{"formula": "GaAl4As3Sb2", "sg": "I-4m2", "case": "(100)-oriented surface, 6.2 Å thick film", "xc": "HISS", "ionisation energy [eV]": 5.6}
{"formula": "Ta2SnO6 (tantalum tin oxide)", "sg": "C2/m", "case": "(110)-oriented surface, 10.6 Å thick film", "xc": "HISS", "ionisation energy [eV]": 8.3}
{"formula": "MgCd2ZnS4", "sg": "R3m", "case": "(11-20) surface, 8.0 Å film", "xc": "HSE06 hybrid DFT", "ionisation energy [eV]": 6.8}
{"formula": "ScGaN2 (scandium gallium nitride)", "sg": "C2/m", "case": "(010)-oriented surface, 7.7 Å thick film", "xc": "r2SCAN meta-GGA", "remark": "doubtful: the cell's symmetry or starting geometry may have kept it from a lower structure", "ionisation energy [eV]": 4.2}
{"formula": "InAl5As6 (indium aluminum arsenide)", "sg": "C2", "case": "(100)-oriented surface, 18.3 Å thick film", "xc": "DFT (PBEsol)", "ionisation energy [eV]": 5.3}
{"formula": "Li5CuO4 (lithium copper oxide)", "sg": "C2/m", "case": "(100)-oriented surface, 4.5 Å thick film", "xc": "HSEsol", "ionisation energy [eV]": 6.6}
{"formula": "Rb4Au2O", "sg": "C2/m", "case": "(010) surface, 10.8 Å film", "xc": "vdW-DF-cx", "ionisation energy [eV]": 2.5}
{"formula": "CuF3 (copper fluoride)", "case": "neutral missing Cu atom in a sheet, 32 atoms per supercell", "xc": "HSE06 hybrid DFT", "ionisation energy [eV]": 11.6}
{"formula": "GaB2P2Sb", "sg": "P3m1", "case": "(11-20)-oriented surface, 9.0 Å thick film", "xc": "HSEsol", "ionisation energy [eV]": 5.2}
{"formula": "Cd2Zn3S3Se2", "sg": "R3m", "case": "(11-20)-oriented surface, 8.0 Å thick film", "xc": "HSE06 hybrid DFT", "ionisation energy [eV]": 6.5}
{"formula": "antifluorite Mg2C", "case": "(111)-oriented surface, 15.7 Å thick film", "xc": "SCAN", "ionisation energy [eV]": 3.1}
{"formula": "scheelite LiYF4", "case": "(001)-oriented surface, 5.3 Å thick film", "xc": "HSE06 hybrid DFT", "ionisation energy [eV]": 10.3}
{"formula": "InAlN2 (indium aluminum nitride)", "sg": "Pna21", "case": "(010)-oriented surface, 10.0 Å thick film", "xc": "r2SCAN meta-GGA", "ionisation energy [eV]": 5.7}
{"formula": "LiErS2", "sg": "R-3m", "case": "(11-20) surface, 3.9 Å film", "xc": "DFT (PBEsol)", "ionisation energy [eV]": 5.4}
{"formula": "Ca2Hf3O8 (calcium hafnium oxide)", "sg": "C2/m", "case": "(100)-oriented surface, 15.7 Å thick film", "xc": "OFR2", "ionisation energy [eV]": 4.0}
{"formula": "BiIn3Se6 (bismuth indium selenide)", "sg": "P21/m", "case": "(010)-oriented surface, 8.3 Å thick film", "xc": "r2SCAN meta-GGA", "ionisation energy [eV]": 6.1}
{"formula": "HgPF6Br", "case": "atomically thin sheet", "xc": "DFT-LDA", "remark": "doubtful", "ionisation energy [eV]": 9.9}
{"formula": "CaI2 (calcium iodide)", "sg": "R-3m", "case": "atomically thin sheet, 1L", "xc": "HSEsol", "ionisation energy [eV]": 7.5}
{"formula": "SnSi8C", "sg": "Cm", "case": "(010) surface, 3.7 Å film", "xc": "MVS", "ionisation energy [eV]": 5.5}
{"formula": "Ca2CdSb2 (calcium cadmium antimonide)", "sg": "Cmc21", "case": "(100)-oriented surface, 9.2 Å thick film", "xc": "HSE12+SOC", "ionisation energy [eV]": 4.3}
{"formula": "SrSn5Te6", "sg": "C2/m", "case": "(010) surface, 20.2 Å film", "xc": "r²SCAN+rVV10", "ionisation energy [eV]": 4.9}
{"formula": "RbCoBiCl6 (rubidium cobalt bismuth chloride)", "sg": "P312", "case": "(11-20)-oriented surface, 13.4 Å thick film", "xc": "HISS", "ionisation energy [eV]": 8.0}
{"formula": "In3GaTe2Se2", "sg": "Pm", "case": "atomically thin sheet, layer count 2", "xc": "HSE06+D3", "remark": "doubtful", "ionisation energy [eV]": 5.8}
{"formula": "PdGeS3", "case": "atomically thin sheet", "xc": "DFT-LDA", "remark": "doubtful: this method may have relaxed the cell to another structure than the given one", "ionisation energy [eV]": 6.4}